tetragonal FrLiHgSe2 (space group I-4m2) / r2SCAN / strong-absorption onset (α = 10 μm⁻¹): 2.305 eV / reflectance (589 nm): 23.07 % / n at 589 nm: 2.809 / Im(ñ) at 589 nm: 0.313 / n at 193 nm: 2.014 / Im(ñ) at 193 nm: 1.453
scheelite-type LuVO4 / HSE06 / strong-absorption onset (α = 10 μm⁻¹): 4.645 eV / reflectance (589 nm): 15.13 % / n at 589 nm: 2.273 / Im(ñ) at 589 nm: 0.000 / n at 193 nm: 2.292 / Im(ñ) at 193 nm: 1.098